First-principles data

Within ωB97X-D3(BJ), gaseous c-C4H2F6⁺ (doublet, rearranged, cation of: 1,1,2,2,3,3-hexafluorocyclobutane) is found to have a shortest carbon–fluorine distance of 1.283 angstrom, a shortest C-C distance of 1.507 Å and a shortest carbon–hydrogen distance of 1.092 angstrom. Within ωB97X-D3(BJ), gaseous C2F5CN⁻ (doublet, much stretched, anion of: pentafluoropropionitrile) is found to have a shortest carbon–fluorine distance of 1.338 angstrom, a shortest C-C distance of 1.400 Å and a shortest carbon–nitrogen distance of 1.162 angstrom.